DFT results

We ran r2SCAN ΔSCF on HSE06 geometries on an O atom (bonded to 1 H at 0.99 Å, 1 Al at 1.75 Å and 1 In at 2.17 Å; bonded to the added H; 0.7 Å into the amorphous In3GaZn2O8 from the interface) at an O vacancy with added H (charge +3; 1.2 Å into the amorphous In3GaZn2O8 from the interface) in a stack of amorphous In3GaZn2O8 with an amorphous Al2O3 overlayer (remark: atoms' shifts narrowly missed their lab check; one small model of the interface; includes a wider rearrangement of the stack; atoms move off their sites; the passivant doesn't stay bonded at the defect) and found that its change in the same atom's O 1s binding energy on introducing the defect is 2.64 eV.

When an O atom (bonded to 2 Si at 1.67 to 1.68 Å with an angle of 139°; 1.7 Å from the defect's centre; at the interface) at a Si dangling bond (backed by two Si and one O) (charge 0; spin moment 1 μB; 0.7 Å into the Si from the interface) in a stack of HfSiO4 on Si(001) is calculated with HSE06 ΔSCF (remark: atoms' shifts narrowly missed their lab check; one small model of the interface; the mean of any spin-split line), the O 1s core-level shift with respect to the mean binding energy in the interior of a-HfSiO4 without the defect is -0.16 eV.

When an O atom (in C4H10AlO; bonded to C and Al, and to Zr of the surface) of the adsorbed product of the step O-H* + AlMe2(OiPr) → O-AlMe(OiPr)* + CH4 on hydroxylated monoclinic ZrO2 (001) facet with 7.5 μ-OH groups per nm² (coverage 0.93 per nm²) is calculated with r2SCAN ΔSCF on r2SCAN+rVV10 geometries (remark: not checked against measurements; the product may have lower forms), the O 1s binding energy shift relative to O bonded to C and Al in gas-phase AlMe2(OiPr) is -0.77 eV, the initial-state part of the O 1s shift (relative to O bonded to C and Al in gaseous AlMe2(OiPr)) is 0.69 eV and the final-state (screening) part of the O 1s shift (relative to O bonded to C and Al in gaseous AlMe2(OiPr)) is -1.46 eV.

When an O atom (neighbours Zn at 1.96 Å (which has 4 O), Zn at 1.99 Å (3 O), Zn at 2.06 Å (4 O), Zn at 2.10 Å (5 O); 2.49 Å from the defect) at an O vacancy (charge 0; the missing O was bonded to 1 Ga and 2 Zn; nearest metals Zn at 1.6 Å, Zn at 1.6 Å, Ga at 1.6 Å, Zn at 3.2 Å and Zn at 3.4 Å) in Ga-Zn-O in the amorphous phase (Ga:Zn at. ratio 1:5) is calculated with LAK ΔSCF on r2SCAN geometries (remark: not checked against measurements; a learned potential made the glass), the O 1s core-level shift (CLS) from the mean O binding energy in the pristine film is -0.43 eV.